Calculated properties

According to r2SCAN, cubic CrCuPt₆ (space group No. 225) has a shear elastic modulus of 89.8 GPa, a Young's modulus E of 240 GPa, a Poisson's ratio of 0.33, a calculated density of 18.2 g/cc, a bulk modulus of 240 GPa and an elastic anisotropy (universal index) of 0.30. According to r2SCAN, NaPbPdF6 (space group P42nm) has a depth of the opposite-spin VBM below the overall VBM of 0.64 eV and a CBM offset between the two spin channels of 0.57 eV. At the r2SCAN level, monoclinic Ba₂Cu₅LaS₆ (space group No. 12) shows an enthalpy of formation of -1.3 eV atom⁻¹. At the r2SCAN+rVV10 level, C13H6CrO5 (space group P-1) shows an average Bader volume per Cr atom of 9.0 Å³, an average Bader volume per H atom of 5.8 Å³, an average Bader volume per C atom of 9.8 Å³ and an average Bader volume per O atom of 18.8 Å³. According to r2SCAN, monoclinic lithium orthoniobate (space group No. 12) has an average Bader volume per Li atom of 3.0 Å³, an average Bader volume per Nb atom of 8.8 Å³ and an average Bader volume per O atom of 14.2 Å³. According to HSE06, triclinic CrMn₂O₉Pb₂ (space group No. 2) has a magnitude of the largest Mn magnetic moment within atomic spheres of 2.61 μ_B. According to r2SCAN+rVV10, BaAsSe2F (space group P-1) has a bulk modulus of 24 GPa. At the r2SCAN+rVV10 shifted to the HSE06 gap level, rhombohedral Bi₃InTe₆ (space group No. 160) shows an ordinary-ray index of refraction at a wavelength of 589 nm of 5.37 and a refractive index along the c axis at 589 nm of 6.01. At the HSE06 level, tetragonal Fe₂KS₂ (space group No. 139) shows a calculated band gap of 1.4 eV. At the r2SCAN+rVV10 level, BaLuCuSe3 (space group Cmcm) shows a hole effective mass along [100] of 0.36 m_e, a hole mass parallel to the c-axis of 1.1 m_e and a b-axis hole effective mass of 1.4 m_e. At the r2SCAN level, tetragonal C₂FeMnSc (space group No. 119) shows an average Bader volume per Sc atom of 10.0 Å³, an average Bader volume per Mn atom of 8.9 Å³, an average Bader volume per Fe atom of 9.5 Å³ and an average Bader volume per C atom of 11.3 Å³. According to r2SCAN+U, monoclinic Cr₃CuO₈ (space group No. 12) has an energy above the ground-state hull of 45 meV per atom and a calculated density of 4.03 g/cc. According to r2SCAN, cubic AuMn₅S₈ (space group No. 216) has a Mn 3d PDOS at E_F (states/eV/Mn atom) of 0.46, an Au 5d PDOS at E_F (states/eV/Au atom) of 0.22 and a S 3p PDOS at E_F (states/eV/S atom) of 0.43. According to r2SCAN shifted to the HSE06 gap, orthorhombic CuInLa₂S₅ (space group No. 36) has a calculated offset of the absorption onset above the band gap of 0.49 eV, a direct optical absorption onset E_onset at 10 μm⁻¹ of 2.39 eV, a direct optical absorption coefficient α at λ = 589 nm of 6.3 per μm and a η_max of an ideal 0.5 μm thick solar cell (direct transitions only) of 19.0 %. According to r2SCAN+U+rVV10, monoclinic Cl₇Fe₂Rb₂ (space group No. 12) has an electron effective mass m* of 25.00 m_e. At the r2SCAN+rVV10 level, orthorhombic GdRbS₄Si (space group No. 62) shows a net spin moment of 0.0 μ_B/atom. At the r2SCAN level, tetragonal ordered SnAs₀.₇₅P₀.₂₅ (space group No. 123) shows a ⟨q_Bader⟩(Sn) of 0.79 e, a ⟨q_Bader⟩(As) of -0.74 e and a ⟨q_Bader⟩(P) of -0.92 e. At the r2SCAN level, tetragonal Hf₂Pt₄Sb₄Ti (space group No. 121) shows a dE_g/dP of 16.9 meV/GPa, a calculated band gap volume deformation potential of -2.18 eV, a calculated direct band gap deformation potential ∂E_g,dir/∂ln V of -1.24 eV and a bulk modulus of 129 GPa. At the r2SCAN+rVV10 shifted to the HSE06 gap level, monoclinic AlC₄N₂H₄Br₃ (space group No. 15) shows a refractive index in the long-wavelength limit of 1.82, a high-frequency dielectric constant of 3.32, an index of refraction at 589 nm of 1.87, an optical birefringence (λ → ∞) of 0.064, a birefringence at 589 nm of 0.071 and an Abbe number of 20. At the r2SCAN level, tetragonal FeGaHf₂ (space group No. 123) shows a nearest-neighbour bond length d(Hf–Fe) of 2.75 angstrom and a nearest-neighbour bond length d(Hf–Ga) of 2.87 angstrom. At the r2SCAN+rVV10 shifted to the HSE06 gap level, orthorhombic CrGaSe₃ (space group No. 36) shows a refractive index at 589 nm for light polarized along a of 3.62, a b-axis refractive index at 589 nm of 3.64 and a refractive index along the c axis at 589 nm of 3.66. According to r2SCAN+rVV10, Ba8Ag3Au (space group R-3m) has a product of resistivity and electron mean free path along the least favourable axis of 55.7 ×10⁻¹⁶ Ω m² and a current spin polarisation P of -5 %. According to HSE06, BaPaNbO6 (space group P-31c) has a calculated band gap of 4.9 eV. According to r2SCAN+U, monoclinic CoCsLaO₄ (space group No. 11) has an electron effective mass m* of 23.00 m_e. According to r2SCAN+rVV10, monoclinic Sb₇Sn (space group No. 6) has a calculated SOC-corrected band gap of 0.00 eV. At the r2SCAN+rVV10 level, Ca2Mg2Bi3 (space group C2/m) shows a Bi 6s PDOS per atom integrated over occupied states of 1.8, a VBM-referenced center of mass of the occupied Bi 6s partial DOS of -10.74 eV, a Bi 6p PDOS per atom integrated over occupied states of 4.7 and a VBM-referenced center of mass of the occupied Bi 6p partial DOS of -2.18 eV. According to HSE06, monoclinic MnO₆Pb₂U (space group No. 12) has a magnitude of the largest Mn magnetic moment within atomic spheres of 4.24 μ_B and a magnitude of the largest U magnetic moment within atomic spheres of 0.12 μ_B. At the r2SCAN level, Cu2CoSe4 (space group C2/m) shows an unscreened intraband plasma energy of 3.61 eV, a minimum Drude plasma frequency over polarization directions of 2.94 eV, a lowest plasmon energy of 20.59 eV, a plasmonic FOM (−Re ε/Im ε) at 633 nm of 0.40, a fraction of incident sunlight absorbed by an opaque specimen of 37 % and a luminous transmittance T_lum for a 10 nm thin film of 25 %. According to r2SCAN, orthorhombic Ag₅RuY₆ (space group No. 65) has an elastic stiffness C44 of 33.3 GPa, an elastic stiffness C55 of 31.7 GPa and an elastic stiffness C66 of 23.2 GPa. At the r2SCAN level, Cu2SiSeS2 (space group Imm2) shows a VBM-referenced center of mass of the occupied S 3p partial DOS of -4.74 eV. According to r2SCAN, rhombohedral Ac₃CmZr₄O₁₄ (space group No. 166) has a per-atom curium 5f orbital population (occupied states) of 7.1, an ε_5f − E_VBM (Cm, occupied states) of -1.12 eV, a Zr 4d PDOS per atom integrated over occupied states of 1.7, a VBM-referenced center of mass of the occupied Zr 4d partial DOS of -3.26 eV, an O 2p PDOS per atom integrated over occupied states of 4.8 and a VBM-referenced center of mass of the occupied O 2p partial DOS of -2.30 eV. At the r2SCAN level, monoclinic Cu₂NiSn₄ (space group No. 12) shows an unscreened intraband plasma energy of 6.18 eV, a minimum Drude plasma frequency over polarization directions of 5.72 eV, a lowest plasmon energy of 14.54 eV, a plasmonic FOM (−Re ε/Im ε) at 633 nm of 0.48, a fraction of incident sunlight absorbed by an opaque specimen of 29 % and a luminous transmittance T_lum for a 10 nm thin film of 16 %.